| crystal | space group | functional | result |
|---|---|---|---|
| Hf₃SnCN | P-3m1, no. 164 | r²SCAN | mean Bader charge (Hf) 1.71 e; mean Bader charge (Sn) -0.97 e; mean Bader charge (C) -2.17 e; mean Bader charge (N) -1.99 e |
| C₁₆H₁₄O₁₀ | P-1, no. 2 | r²SCAN+rVV10 | mean Bader charge (C) 0.41 e; mean Bader charge (H) 0.41 e; mean Bader charge (O) -1.24 e |
| ZnIn₂S₄ | R3m, no. 160 | r²SCAN+rVV10 | mean Bader charge (Zn) 0.96 e; mean Bader charge (In) 1.38 e; mean Bader charge (S) -0.93 e |
| LaYPtCu | Amm2, no. 38 | r²SCAN | mean Bader charge (La) 1.34 e; mean Bader charge (Y) 1.64 e; mean Bader charge (Pt) -1.91 e; mean Bader charge (Cu) -1.06 e |
| Cs₂Pd₂UTe₄ | C2/m, no. 12 | r²SCAN+rVV10 | mean Bader charge (Cs) 0.74 e; mean Bader charge (Pd) -0.23 e; mean Bader charge (U) 1.71 e; mean Bader charge (Te) -0.68 e |
| K₃BiSc₂Se₆ | C2/m, no. 12 | r²SCAN+rVV10 | mean Bader charge (K) 0.79 e; mean Bader charge (Bi) 1.20 e; mean Bader charge (Sc) 1.83 e; mean Bader charge (Se) -1.21 e |
| LiCuIn2Se4 | I-4 | r²SCAN+rVV10 | mean Bader charge (Li) 0.88 e; mean Bader charge (Cu) 0.42 e; mean Bader charge (In) 1.13 e; mean Bader charge (Se) -0.89 e |
| SrNi₂Si | Pmmn, no. 59 | r²SCAN | mean Bader charge (Sr) 1.34 e; mean Bader charge (Ni) -0.60 e; mean Bader charge (Si) -0.14 e |
| Rb3K2AuBi2 | R-3m | r²SCAN+rVV10 | mean Bader charge (Rb) 0.71 e; mean Bader charge (K) 0.71 e; mean Bader charge (Au) -0.85 e; mean Bader charge (Bi) -1.35 e |
| Rb₃Sc₂TiSe₆ | C2/m, no. 12 | r²SCAN+rVV10 | mean Bader charge (Rb) 0.78 e; mean Bader charge (Sc) 1.82 e; mean Bader charge (Ti) 1.65 e; mean Bader charge (Se) -1.27 e |
| Zn₃Mn₃O₈ | C2/m, no. 12 | r²SCAN+U | mean Bader charge (Zn) 1.35 e; mean Bader charge (Mn) 1.89 e; mean Bader charge (O) -1.22 e |
| Ti₄IrS₈ | C2/m, no. 12 | r²SCAN | mean Bader charge (Ti) 1.75 e; mean Bader charge (Ir) 0.54 e; mean Bader charge (S) -0.94 e |
| Hf₅Sn₃S | P6₃/mcm, no. 193 | r²SCAN | mean Bader charge (Hf) 1.23 e; mean Bader charge (Sn) -1.55 e; mean Bader charge (S) -1.50 e |
| CsLiMg₂Cl₆ | C2/c, no. 15 | r²SCAN+rVV10 | mean Bader charge (Cs) 0.88 e; mean Bader charge (Li) 0.90 e; mean Bader charge (Mg) 1.74 e; mean Bader charge (Cl) -0.88 e |
| C₁₁H₁₆Cl₂N₂OPd | C2, no. 5 | r²SCAN+rVV10 | mean Bader charge (N) -1.13 e; mean Bader charge (H) 0.08 e; mean Bader charge (Pd) 0.71 e; mean Bader charge (C) 0.23 e; mean Bader charge (O) -1.09 e; mean Bader charge (Cl) -0.58 e |
| Mg₄Pd₃Ga | P4/mmm, no. 123 | r²SCAN | mean Bader charge (Mg) 1.58 e; mean Bader charge (Pd) -1.69 e; mean Bader charge (Ga) -1.25 e |